Br12 Cd5 Ge1 (C2/m, monoclinic) / r²SCAN+rVV10 / mean net atomic charge of Cd from Bader analysis: 1.08 e / mean net atomic charge of Ge from Bader analysis: 1.00 e / mean net atomic charge of Br from Bader analysis: -0.53 e
Nb2 Ni1 S4 Se1 (Cmcm, orthorhombic) / r²SCAN+rVV10 / mean net atomic charge of Ni from Bader analysis: 0.20 e / mean net atomic charge of Nb from Bader analysis: 1.87 e / mean net atomic charge of Se from Bader analysis: -0.58 e / mean net atomic charge of S from Bader analysis: -0.84 e
Ga1 Pd4 Sn3 Y2 (P4̄m2, tetragonal) / DFT-r2SCAN / mean net atomic charge of Y from Bader analysis: 1.76 e / mean net atomic charge of Pd from Bader analysis: -0.99 e / mean net atomic charge of Ga from Bader analysis: 0.15 e / mean net atomic charge of Sn from Bader analysis: 0.09 e
Pu2Ir5B4 (Fmmm) / DFT-r2SCAN / mean net atomic charge of Pu from Bader analysis: 1.48 e / mean net atomic charge of Ir from Bader analysis: -0.64 e / mean net atomic charge of B from Bader analysis: 0.06 e
Mo1 Nb6 Ta5 (Cmmm, orthorhombic) / DFT-r2SCAN / mean net atomic charge of Ta from Bader analysis: -0.08 e / mean net atomic charge of Nb from Bader analysis: 0.18 e / mean net atomic charge of Mo from Bader analysis: -0.65 e
Ca1 Co1 Si2 (P2₁/m, monoclinic) / DFT-r2SCAN / mean net atomic charge of Ca from Bader analysis: 1.34 e / mean net atomic charge of Co from Bader analysis: -0.73 e / mean net atomic charge of Si from Bader analysis: -0.31 e
Cl18 Nb6 Sc1 (R3̄, rhombohedral) / r²SCAN+rVV10 / mean net atomic charge of Sc from Bader analysis: 2.03 e / mean net atomic charge of Nb from Bader analysis: 1.46 e / mean net atomic charge of Cl from Bader analysis: -0.60 e
Cu1 Fe3 Ni2 O24 P6 (R3, rhombohedral) / r²SCAN+U / mean net atomic charge of Cu from Bader analysis: 1.60 e / mean net atomic charge of Ni from Bader analysis: 1.48 e / mean net atomic charge of Fe from Bader analysis: 2.07 e / mean net atomic charge of P from Bader analysis: 3.90 e / mean net atomic charge of O from Bader analysis: -1.42 e
Ba3 Mg1 O9 U2 (P3̄m1, trigonal) / r²SCAN+U / mean net atomic charge of Ba from Bader analysis: 1.59 e / mean net atomic charge of Mg from Bader analysis: 1.76 e / mean net atomic charge of U from Bader analysis: 2.74 e / mean net atomic charge of O from Bader analysis: -1.33 e
Na2ScNpS4 (P2/m) / DFT-r2SCAN / mean net atomic charge of Na from Bader analysis: 0.87 e / mean net atomic charge of Sc from Bader analysis: 1.89 e / mean net atomic charge of Np from Bader analysis: 1.87 e / mean net atomic charge of S from Bader analysis: -1.37 e
Ag2 Cl6 Pu1 (P4₂/mnm, tetragonal) / r²SCAN+U / mean net atomic charge of Ag from Bader analysis: 0.69 e / mean net atomic charge of Pu from Bader analysis: 2.28 e / mean net atomic charge of Cl from Bader analysis: -0.61 e
B2 Ba1 O6 Sr2 (C2/m, monoclinic) / DFT-r2SCAN / mean net atomic charge of Ba from Bader analysis: 1.61 e / mean net atomic charge of Sr from Bader analysis: 1.64 e / mean net atomic charge of B from Bader analysis: 2.39 e / mean net atomic charge of O from Bader analysis: -1.61 e
Eu1 Ge3 Ni1 (I4mm, tetragonal) / DFT-r2SCAN / mean net atomic charge of Eu from Bader analysis: 1.35 e / mean net atomic charge of Ni from Bader analysis: -0.43 e / mean net atomic charge of Ge from Bader analysis: -0.30 e
Nowotny–Juza LiMgAs / DFT-r2SCAN / mean net atomic charge of Li from Bader analysis: 0.87 e / mean net atomic charge of Mg from Bader analysis: 1.59 e / mean net atomic charge of As from Bader analysis: -2.46 e
Ag2 Ba6 Ir1 Pt1 (R3, rhombohedral) / DFT-r2SCAN / mean net atomic charge of Ba from Bader analysis: 1.07 e / mean net atomic charge of Ir from Bader analysis: -1.97 e / mean net atomic charge of Pt from Bader analysis: -1.71 e / mean net atomic charge of Ag from Bader analysis: -1.36 e
Pt6Ga8Al (R-3) / DFT-r2SCAN / mean net atomic charge of Pt from Bader analysis: -1.35 e / mean net atomic charge of Ga from Bader analysis: 0.75 e / mean net atomic charge of Al from Bader analysis: 2.10 e
PtGeS4 (C2/m) / r²SCAN+rVV10 / mean net atomic charge of Pt from Bader analysis: 0.55 e / mean net atomic charge of Ge from Bader analysis: 1.40 e / mean net atomic charge of S from Bader analysis: -0.49 e
KNaBa2I6 (R3) / r²SCAN+rVV10 / mean net atomic charge of K from Bader analysis: 0.82 e / mean net atomic charge of Na from Bader analysis: 0.87 e / mean net atomic charge of Ba from Bader analysis: 1.53 e / mean net atomic charge of I from Bader analysis: -0.79 e
Ga2 Nb2 Sc1 (P4/mbm, tetragonal) / DFT-r2SCAN / mean net atomic charge of Sc from Bader analysis: 1.42 e / mean net atomic charge of Nb from Bader analysis: 0.45 e / mean net atomic charge of Ga from Bader analysis: -1.15 e
Ag2 Cl8 Na1 Pt1 (P2/m, monoclinic) / r²SCAN+rVV10 / mean net atomic charge of Na from Bader analysis: 0.88 e / mean net atomic charge of Ag from Bader analysis: 0.72 e / mean net atomic charge of Pt from Bader analysis: 1.07 e / mean net atomic charge of Cl from Bader analysis: -0.42 e
Ca3Zn4Ge4 (Immm) / DFT-r2SCAN / mean net atomic charge of Ca from Bader analysis: 1.41 e / mean net atomic charge of Zn from Bader analysis: -0.07 e / mean net atomic charge of Ge from Bader analysis: -0.99 e
Ta4NiSi (I422) / DFT-r2SCAN / mean net atomic charge of Ta from Bader analysis: 0.69 e / mean net atomic charge of Ni from Bader analysis: -1.39 e / mean net atomic charge of Si from Bader analysis: -1.35 e
Fe2 Rb3 S4 (Pnma, orthorhombic) / r²SCAN+rVV10 / mean net atomic charge of Rb from Bader analysis: 0.81 e / mean net atomic charge of Fe from Bader analysis: 1.09 e / mean net atomic charge of S from Bader analysis: -1.15 e
Sr4RuO6 (R-3c) / DFT-r2SCAN / mean net atomic charge of Sr from Bader analysis: 1.56 e / mean net atomic charge of Ru from Bader analysis: 1.70 e / mean net atomic charge of O from Bader analysis: -1.32 e
KAsS3 (P21) / r²SCAN+rVV10 / mean net atomic charge of K from Bader analysis: 0.84 e / mean net atomic charge of As from Bader analysis: 0.75 e / mean net atomic charge of S from Bader analysis: -0.53 e
Al1 K1 O7 P2 (P2₁/c, monoclinic) / DFT-r2SCAN / mean net atomic charge of K from Bader analysis: 0.89 e / mean net atomic charge of Al from Bader analysis: 2.63 e / mean net atomic charge of P from Bader analysis: 3.90 e / mean net atomic charge of O from Bader analysis: -1.62 e
Ga2 Pd1 Rh1 Ti2 (P6̄m2, hexagonal) / DFT-r2SCAN / mean net atomic charge of Ti from Bader analysis: 1.21 e / mean net atomic charge of Rh from Bader analysis: -1.28 e / mean net atomic charge of Pd from Bader analysis: -1.08 e / mean net atomic charge of Ga from Bader analysis: -0.03 e
Hf1 Ir6 Si4 (P6̄m2, hexagonal) / DFT-r2SCAN / mean net atomic charge of Hf from Bader analysis: 1.99 e / mean net atomic charge of Ir from Bader analysis: -1.23 e / mean net atomic charge of Si from Bader analysis: 1.35 e
Ga3 Si1 Y2 (Pmm2, orthorhombic) / DFT-r2SCAN / mean net atomic charge of Y from Bader analysis: 1.61 e / mean net atomic charge of Ga from Bader analysis: -0.74 e / mean net atomic charge of Si from Bader analysis: -1.00 e
C₂₄H₃₂CuN₈O₄S₂ (P1̄, triclinic) / r²SCAN+rVV10 / mean net atomic charge of N from Bader analysis: -1.34 e / mean net atomic charge of H from Bader analysis: 0.09 e / mean net atomic charge of Cu from Bader analysis: 1.24 e / mean net atomic charge of C from Bader analysis: 0.47 e / mean net atomic charge of O from Bader analysis: -1.25 e / mean net atomic charge of S from Bader analysis: 0.15 e
As1 Fe1 Hf1 (Pnma, orthorhombic) / DFT-r2SCAN / mean net atomic charge of Hf from Bader analysis: 1.45 e / mean net atomic charge of Fe from Bader analysis: 0.05 e / mean net atomic charge of As from Bader analysis: -1.50 e
Cu2 O4 Ra1 (I4₁/a, tetragonal) / DFT-r2SCAN / mean net atomic charge of Ra from Bader analysis: 1.66 e / mean net atomic charge of Cu from Bader analysis: 1.25 e / mean net atomic charge of O from Bader analysis: -1.04 e